{"compound": "beta-Si₃N₄", "space_group": "P6₃/m", "system": "Zn substituting for Si (Zn_Si), charge -2, no free-carrier scattering, 1e20 defects/cm³, averaged over directions", "method": "r2SCAN + T-matrix and Boltzmann transport", "remark": "this method missed its lab check on dopants that give free carriers; the defect's scattering is probably a little low; may not be converged in the phonon mesh; this method makes the pure crystal's conductivity far too high", "increase in thermal resistivity at room temperature [m K/kW]": 7.9}
{"compound": "amorphous InGaZnO4", "system": "In atom (neighbours O at 2.01, 2.03, 2.17, 2.18 and 2.48 Å; nearest metal Ga at 3.03 Å), defect-free, quenched sample 4", "method": "HSE06 ΔSCF on r2SCAN geometries", "remark": "not checked against measurements; a learned potential made the glass", "In 3d core-level binding energy shift relative to the In average in the defect-free film [eV]": -0.10}